Calculations on the reaction HCOOH → O2CH* + H* (by O-H scission) on clean (110) surface of molybdenum (1.12 nm² of surface per supercell) with RPBE//r2SCAN+rVV10 (remark: r2SCAN+rVV10 missed its lab check on barriers) yield an activation barrier from the adsorbed state of 0.59 eV and a ΔETS (vs. separated reactants) of -0.07 eV.
With rev-vdW-DF2//r2SCAN+rVV10, we obtain for the reaction EtOH → OEt* + H* (by O-H scission; EtOH = ethanol) on OH-terminated a-MoO3 (4.1 OH/nm²) as a model for molybdenum native oxide (1.46 nm² of surface per supercell) (remark: r2SCAN+rVV10 missed its lab check on barriers; a lower path may exist; one patch of a glass that a learned potential made) an activation barrier from the adsorbed state of 1.17 eV and a ΔETS (vs. separated reactants) of 0.07 eV.